Computed values

At the PBEsol ΔSCF on r2SCAN+rVV10 geometries level, a surface Ir atom (bonded to 9 Ir, and to I of the adsorbate; 1.2 Å below the adsorbate-free surface's top heavy atom; one of 3 alike) beside intact adsorbed TiI4 on Ir(111) with one fcc-bound O atom per four top-layer Ir atoms (2×2 periodicity) (coverage 0.98 per nm²) (remark: its lab check passed, but had no case like this; at best metastable, as a reacted form is lower; a bond of the surface opens) shows an Ir 4f7/2 core-level binding energy relative to E$_F$ (calibrated against one experimental peak) of 60.29 eV and an Ir 4f7/2 BE shift from the substrate signal of -0.51 eV.